{"compound": "Cd3HgMn2Te6", "space_group": "P3m1", "method": "GGA-PBEsol", "remark": "not the ground state", "enthalpy of formation [eV/atom]": -0.17}
{"compound": "PrInSe2", "space_group": "Amm2", "method": "GGA-PBEsol", "enthalpy of formation [eV/atom]": -1.29}
{"compound": "YAl", "space_group": "Pm-3m, no. 221", "method": "r²SCAN", "enthalpy of formation [eV/atom]": -0.46}
{"compound": "SiTe", "space_group": "Fm-3m", "method": "RPA@r2SCAN", "enthalpy of formation [eV/atom]": 0.26}
{"compound": "Cs2ZnSnTe4", "space_group": "I-42m", "method": "HSE", "enthalpy of formation [eV/atom]": -0.77}
{"compound": "Ca3Pd6Sn2Pb", "space_group": "C2/m, no. 12", "method": "BEEF-vdW", "remark": "doubtful: it includes the strain energy of another functional's geometry", "enthalpy of formation [eV/atom]": -0.61}
{"compound": "Nb2Ru5Ir", "space_group": "Amm2, no. 38", "method": "GGA-PBEsol", "enthalpy of formation [eV/atom]": -0.21}
{"compound": "TiCu5", "space_group": "F-43m", "method": "SCAN+rVV10", "enthalpy of formation [eV/atom]": -0.04}
{"compound": "LiBSnO4", "space_group": "I-4, no. 82", "method": "MACE-MPA-0+D3(BJ) (machine-learned potential)", "enthalpy of formation [eV/atom]": -2.17}
{"compound": "Sr2AlFeO6", "space_group": "Fm-3m, no. 225", "method": "BEEF-vdW", "remark": "not the ground state", "enthalpy of formation [eV/atom]": -2.40}
{"compound": "Lu4Te3S3", "space_group": "Pm", "method": "vdW-DF2", "enthalpy of formation [eV/atom]": -1.72}
{"compound": "V2Ni3", "space_group": "I4/mmm, no. 139", "method": "LDA", "enthalpy of formation [eV/atom]": -0.20}
{"compound": "KAgH2F4", "space_group": "I422", "method": "vdW-DF2", "enthalpy of formation [eV/atom]": -2.01}
{"compound": "InAl2GaAsBi3", "space_group": "Pm, no. 6", "method": "LDA", "remark": "doubtful: it includes the strain energy of another functional's geometry", "enthalpy of formation [eV/atom]": 0.00}
{"compound": "Bi4As2Se3S", "space_group": "Cm, no. 8", "method": "BEEF-vdW", "enthalpy of formation [eV/atom]": -0.25}
{"compound": "MgScZr2", "space_group": "Pmm2", "method": "SCAN", "remark": "doubtful: it includes the strain energy of another functional's geometry", "enthalpy of formation [eV/atom]": 0.02}
{"compound": "Ga3AsSb2", "space_group": "Imm2, no. 44", "method": "r²SCAN", "enthalpy of formation [eV/atom]": -0.29}
{"compound": "Ta2Nb2VN5", "space_group": "P-6m2, no. 187", "method": "PET-OMat-S (machine-learned potential)", "enthalpy of formation [eV/atom]": -1.15}
{"compound": "WNbCN", "space_group": "Pmma, no. 51", "method": "GGA-PBEsol", "enthalpy of formation [eV/atom]": -0.54}
{"compound": "Y2Ir3Cu", "space_group": "R-3m, no. 166", "method": "HSE", "remark": "doubtful: it includes the strain energy of another functional's geometry", "enthalpy of formation [eV/atom]": -0.71}
{"compound": "GeBi2SeTe3", "space_group": "R3m, no. 160", "method": "LDA", "enthalpy of formation [eV/atom]": -0.20}
{"compound": "Sn3SSe3Te2", "space_group": "P3m1", "method": "r2SCAN+D3(BJ)", "enthalpy of formation [eV/atom]": -0.32}
{"compound": "MgZnGaAl2", "space_group": "I4mm, no. 107", "method": "PET-OMAD-S (machine-learned potential)", "enthalpy of formation [eV/atom]": -0.04}
{"compound": "2H-silver aluminum oxide", "method": "LDA", "remark": "doubtful: it includes the strain energy of another functional's geometry", "enthalpy of formation [eV/atom]": -2.25}
{"compound": "ScPt2Al", "space_group": "P6_3/mmc, no. 194", "method": "PET-OMat-S (machine-learned potential)", "enthalpy of formation [eV/atom]": -1.15}
{"compound": "LiMgPtSb", "space_group": "F-43m", "method": "r2SCAN+SOC", "enthalpy of formation [eV/atom]": -0.64}
{"compound": "AgNi2AlO4", "space_group": "I-42m, no. 121", "method": "GGA-PBEsol", "enthalpy of formation [eV/atom]": -1.12}
{"compound": "TiW3", "space_group": "Immm, no. 71", "method": "SevenNet-0 (machine-learned potential)", "enthalpy of formation [eV/atom]": -0.26}
{"compound": "ZrTa3Cr8", "space_group": "P-4m2, no. 115", "method": "r2SCAN-L", "enthalpy of formation [eV/atom]": -0.05}
{"compound": "TaNb2Ti2N5", "space_group": "P3m1, no. 156", "method": "r²SCAN", "enthalpy of formation [eV/atom]": -1.44}
{"compound": "Y2Co2Cu", "space_group": "Immm, no. 71", "method": "AM05", "remark": "doubtful: it includes the strain energy of another functional's geometry", "enthalpy of formation [eV/atom]": -0.16}
{"compound": "Mg4SSeTe2", "space_group": "P3m1, no. 156", "method": "GGA-PBEsol", "enthalpy of formation [eV/atom]": -1.04}